formula  symmetry  case  functional  result
Ti3Au2Ga  P4/mmm, tetragonal  -  SG4  electronic DOS in a window of about ±0.2 eV centered on the Fermi energy 1.036 states/eV per atom
CsRb2AsF6  R3, rhombohedral  fixed CsRb2SbF6 cell  HSE06 hybrid DFT  theoretical minimum direct energy gap 6.285 eV
Ti2Rh2BiAs  P-4m2  -  r2SCAN+D3(BJ)  ΔHf -0.78 eV atom⁻¹
B2NP  P3m1  +1.5% biaxial strain in the (11-20) plane  WC  strain energy per atom 7.032 meV atom⁻¹; direction-averaged in-plane stress σip (positive for tension) 8.229 GPa
YAgS2  P2/m, monoclinic  -  DFT (PBEsol)  average volume per atom 22.3 Å³ per atom
Ta2AlC MAX phase  -  +2.4% biaxial strain in (10-10), no Poisson relaxation  r2SCAN+SOC  electronic DOS in a window of about ±0.2 eV centered on the Fermi energy 0.356 states/eV per atom; strain energy per atom 23.46 meV atom⁻¹; direction-averaged in-plane stress σip (positive for tension) 10.38 GPa
TiCuZn  P4mm, tetragonal  fixed TiRhZn cell  r2SCAN meta-GGA  net magnetization 0.29 μB per atom
MgCdSi2SbP3  P1  -  PET-OMat-S (machine-learned potential)  ΔHf -0.21 eV atom⁻¹
Cd3Zn3SeTe5  P3m1  at 0.5 GPa  PET-MAD-S 1.6 (machine-learned potential)  average volume per atom 30.4 Å³ per atom
InGa2  I4/mmm  -  r2SCAN meta-GGA  theoretical density 6.793 g/cm^3; average nearest-neighbor distance ⟨dNN⟩ 2.951 Å; unit cell dimension a 3.141 Å; c-axis lattice parameter 12.60 Å; average of the 12 shortest interatomic distances from the Ga site 3.053 Å
LiZrCu4  F-43m  -  HSE06 hybrid DFT  electronic DOS in a window of about ±0.2 eV centered on the Fermi energy 0.441 states/eV per atom; Voigt–Reuss–Hill shear modulus 51.05 GPa; E_VRH 131.8 GPa; elastic stiffness coefficient c11 154.4 GPa; elastic stiffness coefficient c12 80.67 GPa; elastic stiffness coefficient c44 63.51 GPa
Zr3Ge3Ta2C2  Fmmm  -  r2SCAN+SOC  average volume per atom 16.7 Å³ per atom
AgNaSn2Cl6  R3  -  r2SCAN meta-GGA  theoretical density 3.265 g/cm^3; average nearest-neighbor distance ⟨dNN⟩ 2.621 Å; unit cell dimension a 7.354 Å; c-axis lattice parameter 18.93 Å; average of the 6 shortest interatomic distances from the Ag site 2.792 Å
ordered Cd0.25Hg0.5Mg0.25Te  I-4, tetragonal  -  TASK  theoretical bandgap energy 1.34 eV
ZnIn4As4S  R3m, rhombohedral  -  r2SCAN meta-GGA  theoretical density 5.285 g/cm^3; average nearest-neighbor distance ⟨dNN⟩ 2.553 Å; unit cell dimension a 4.250 Å; c-axis lattice parameter 51.60 Å; average of the 4 shortest interatomic distances from the As site 2.608 Å
Ir3In  Pm-3m, cubic  fixed Pt3In cell  DFT (PBEsol)  lowest ω_opt(Γ) (< 0 if imaginary) 78.24 1/cm